Simulation summary

We ran HSE06 on Hf3B4 [Immm] (at 10 GPa) and found that its density of states within about 0.2 eV of the Fermi energy is 0.204 states/eV per atom. We ran LDA on Li2TeCl6 [P-31c] and found that its atomic volume is 21.0 Å^3/atom. When ScBiSn$_{2}$Se$_{2}$S$_{3}$ [Cm, No. 8] is calculated with PBEsol, the conduction-band effective mass is 0.23 m₀. We ran r2SCAN on Bi$_{4}$Hf$_{5}$ [I4/m, No. 87] (biaxially strained by -1.6% in the (001) plane) and found that its cell length a is 10.89 Å, its c-axis lattice parameter is 3.972 Å, its volumetric mass density is 12.19 g/cm3, its mean NN distance is 2.998 Å, its shortest bond length from Hf to its first coordination sphere is 2.980 Å and its longest center-to-vertex distance in the Hf coordination polyhedron is 3.972 Å. We ran HSE06 on CdCN$_{2}$ [R$\bar{3}$m, No. 166] (sheared by +2.4% between the [11$\bar{2}$0] and [0001] axes) and found that its mean NN distance is 1.515 Å, its shortest bond length from N to its first coordination sphere is 1.226 Å and its longest center-to-vertex distance in the N coordination polyhedron is 1.226 Å. When Pb5Ge6C [P3m1] (on the lattice of Sn5Ge6C) is calculated with r2SCAN, the computed VBM–CBM gap is 0.00 eV. When CuBa$_{2}$F$_{6}$ [I4/mmm, No. 139] is calculated with HSE06, the net magnetic moment μ is 0.11 Bohr magnetons per atom. When Ta$_{3}$Hf$_{2}$Mo$_{3}$C$_{8}$ [P2/m, No. 10] is calculated with MACE-MPA-0 (machine-learned potential), the bulk modulus is 342 GPa.